Computed values

crystal & case & method & remark & result \\
\hline
Ir(111) with one fcc-bound O atom per four top-layer Ir atoms (2×2 periodicity) & S atom (bonded to H and C, and to Ir of the surface) of intact adsorbed MeSH, adsorbed at a surface density of 0.98 × 10¹⁴ per cm² & r2SCAN ΔSCF on r2SCAN+rVV10 geometries & not checked against measurements & core-level S 2p3/2 binding-energy shift (relative to S bonded to H and C in gaseous MeSH, after adding the adsorbate-free surface's work function) -0.13 eV; initial-state part of the S 2p3/2 shift (relative to S bonded to H and C in gaseous MeSH, after adding the adsorbate-free surface's work function) 2.97 eV; final-state (screening) part of the S 2p3/2 shift (relative to S bonded to H and C in gaseous MeSH, after adding the adsorbate-free surface's work function) -3.10 eV \\
Si(100)-(2×1), with one H on each dimer atom & S atom (in O2S; bonded to 2 O, and to Si of the surface) of reacted SO2 (inserted into a surface Si-Si bond), coverage 0.85 per nm² & PBEsol ΔSCF on r2SCAN+rVV10 geometries & not checked against measurements; other products may be lower; less sure, as electrons probably drifted into a level that the hole pulls down & ΔE$_{B}$(S 2p3/2) relative to S bound to 2 O in SO$_{2}$(g) -4.69 eV \\
β-Si$_{3}$N$_{4}$ (0001) facet functionalized with NH$_{2}$ at 6.0/nm² and NH at 6.0/nm² & S atom (bonded to N of the surface; accepting 2 H bonds from N) of adsorbed atomic S, adsorbed at a surface density of 0.67 × 10¹⁴ per cm² & HSE06 ΔSCF on r2SCAN+rVV10 geometries & not checked against measurements; at best metastable, as a reacted form is lower & ΔE$_{B}$(S 2p3/2) relative to S bound to 2 H in H$_{2}$S(g) -5.00 eV \\
bare Cu(111) surface & S atom (in F3S, which has no bond to the surface; bonded to 3 F) of reacted SF6 (split into F3S (with no bond to the surface) and 3 × F (on Cu)), adsorbed at a surface density of 1.14 × 10¹⁴ per cm² & r2SCAN ΔSCF on r2SCAN+rVV10 geometries & not checked against measurements; other products may be lower; a charge-transfer final state, so the main line may lie higher & S 2p3/2 CLS relative to S coordinated to 6 F in an isolated SF$_{6}$ molecule, with the pre-adsorption surface work function added -6.48 eV; screening contribution to the S 2p3/2 binding energy shift with respect to S bound to 6 F in gaseous SF$_{6}$, with the work function of the adsorbate-free surface added -3.72 eV \\
amorphous HfO$_{2}$ with a surface OH density of 6.7 nm⁻² & S atom (in CH3O3S; bonded to 3 O and C) of reacted MeSO3H (split into CH3O3S (on Hf) and H (on O)), adsorbed at a surface density of 0.84 × 10¹⁴ per cm² & PBEsol ΔSCF on r2SCAN+rVV10 geometries & not checked against measurements; one small patch, and a learned potential made the glass; other products may be lower & S 2p3/2 core-level shift (CLS) referenced to S with 3 O and one C as bonded neighbors in the free methanesulfonic acid molecule -2.16 eV \\
CoSi$_{2}$(111) without adsorbates, its outer trilayer consisting of one Co plane between two Si planes & S atom (in FS; bonded to F, and to Si and Co of the surface) of reacted SF4 (split into FS (on Co and Si) and 3 × F (on Si)), adsorbed at a surface density of 0.91 × 10¹⁴ per cm² & PBEsol ΔSCF on r2SCAN+rVV10 geometries & not checked against measurements; other products may be lower & S 2p3/2 CLS relative to S coordinated to 4 F in an isolated SF$_{4}$ molecule, with the pre-adsorption surface work function added -8.68 eV \\
bare Ru(0001) & S atom (bonded to 3 Ru of the surface) of reacted COS (split into CO (on Ru) and S (on Ru)), coverage 0.99 per nm² & r2SCAN ΔSCF on r2SCAN+rVV10 geometries & not checked against measurements; other products may be lower & ΔE$_{B}$(S 2p3/2) relative to C-bonded S in COS gas with the surface's pre-adsorption work function added -4.15 eV; initial-state component of the S 2p3/2 binding energy shift with respect to S bound to C in gaseous COS, vacuum-referenced by adding the adsorbate-free surface's work function 0.19 eV; S 2p3/2 final-state shift (screening part only) vs. C-bonded S in COS(g), after adding the adsorbate-free surface work function -4.34 eV \\
bare Co(0001) surface & S atom (bonded to 3 Co of the surface) of reacted H2S (split into S (on Co) and 2 × H (on Co)), adsorbed at a surface density of 1.19 × 10¹⁴ per cm² & RPBE ΔSCF on r2SCAN+rVV10 geometries & not checked against measurements; other products may be lower & S 2p3/2 CLS relative to S coordinated to 2 H in an isolated H$_{2}$S molecule, with the pre-adsorption surface work function added -4.43 eV \\
bare Rh(111) surface & S atom (bonded to 3 Rh of the surface) of reacted H2S (split into S (on Rh) and 2 × H (on Rh)), adsorbed at a surface density of 1.01 × 10¹⁴ per cm² & r2SCAN ΔSCF on r2SCAN+rVV10 geometries & not checked against measurements; other products may be lower & S 2p3/2 CLS relative to S coordinated to 2 H in an isolated H$_{2}$S molecule, with the pre-adsorption surface work function added -3.43 eV; initial-state S 2p3/2 binding energy shift (vs. S bound to 2 H in gaseous H$_{2}$S, work function of the adsorbate-free surface added) 1.36 eV; screening contribution to the S 2p3/2 binding energy shift with respect to S bound to 2 H in gaseous H$_{2}$S, with the work function of the adsorbate-free surface added -4.79 eV \\
bare, unpassivated (110) RuAl & S atom (bonded to 2 O, and to 2 Ru of the surface) of intact adsorbed SO2, adsorbed at a surface density of 1.00 × 10¹⁴ per cm² & r2SCAN ΔSCF on r2SCAN+rVV10 geometries & not checked against measurements & S 2p3/2 CLS relative to S coordinated to 2 O in an isolated SO$_{2}$ molecule, with the pre-adsorption surface work function added -5.06 eV; initial-state S 2p3/2 binding energy shift (vs. S bound to 2 O in gaseous SO$_{2}$, work function of the adsorbate-free surface added) -0.66 eV; screening contribution to the S 2p3/2 binding energy shift with respect to S bound to 2 O in gaseous SO$_{2}$, with the work function of the adsorbate-free surface added -4.40 eV \\
bare Mo(110) surface & S atom (bonded to 4 Mo of the surface) of reacted H2S (split into S (on Mo) and 2 × H (on Mo)), adsorbed at a surface density of 0.89 × 10¹⁴ per cm² & RPBE ΔSCF on r2SCAN+rVV10 geometries & not checked against measurements; other products may be lower & S 2p3/2 CLS relative to S coordinated to 2 H in an isolated H$_{2}$S molecule, with the pre-adsorption surface work function added -4.05 eV \\
clean amorphous InGaZnO$_{4}$ & S atom (bonded to H and C, and to Ga of the surface) of intact adsorbed EtSH, adsorbed at a surface density of 0.86 × 10¹⁴ per cm² & PBEsol ΔSCF on r2SCAN+rVV10 geometries & not checked against measurements; one small patch, and a learned potential made the glass; at best metastable, as a reacted form is lower & S 2p3/2 core-electron binding energy shift (ΔCEBE) relative to S bonded to H and C in the free ethanethiol molecule 0.19 eV \\
bare TiN(100) & S atom (bonded to H and C, and to Ti of the surface) of intact adsorbed BuSH, coverage 0.86 per nm² & r2SCAN ΔSCF on r2SCAN+rVV10 geometries & not checked against measurements & core-level S 2p3/2 binding-energy shift (relative to S bonded to H and C in gaseous BuSH, after adding the adsorbate-free surface's work function) -1.94 eV; initial-state part of the S 2p3/2 shift (relative to S bonded to H and C in gaseous BuSH, after adding the adsorbate-free surface's work function) 1.00 eV; final-state (screening) part of the S 2p3/2 shift (relative to S bonded to H and C in gaseous BuSH, after adding the adsorbate-free surface's work function) -2.94 eV \\
hydroxylated wurtzite ZnO(0001), with 5.6 bridging OH per nm² & S atom (in C2H5S; bonded to C, and to Zn of the surface; accepting an H bond from O) of reacted EtSH (split into C2H5S (on Zn) and H (on O)), coverage 0.92 per nm² & r2SCAN ΔSCF on r2SCAN+rVV10 geometries & not checked against measurements; the slab has an unscreened polarization field; other products may be lower & S 2p3/2 core-electron binding energy shift (ΔCEBE) relative to S bonded to H and C in the free ethanethiol molecule -4.15 eV; initial-state part of the S 2p3/2 shift (relative to S bonded to H and C in gaseous EtSH) -1.99 eV; final-state (screening) part of the S 2p3/2 shift (relative to S bonded to H and C in gaseous EtSH) -2.16 eV \\
bare NiSi(010), in the setting Pnma, whose b is the shortest axis & S atom (in C2H5S; bonded to C, and to 2 Si of the surface) of reacted EtSH (split into C2H5S (on Si) and H (on Si)), coverage 0.89 per nm² & PBEsol ΔSCF on r2SCAN+rVV10 geometries & not checked against measurements; the thin slab distorts; the surface is metastable, as it has a lower form; other products may be lower & core-level S 2p3/2 binding-energy shift (relative to S bonded to H and C in gaseous EtSH, after adding the adsorbate-free surface's work function) -1.67 eV \\
clean amorphous Al$_{2}$O$_{3}$ & S atom (bonded to 2 H, and to Al of the surface; donating an H bond to O) of intact adsorbed H2S, adsorbed at a surface density of 0.90 × 10¹⁴ per cm² & HSE06 ΔSCF on r2SCAN+rVV10 geometries & not checked against measurements; one small patch, and a learned potential made the glass; at best metastable, as a reacted form is lower & ΔE$_{B}$(S 2p3/2) relative to S bound to 2 H in H$_{2}$S(g) 0.46 eV \\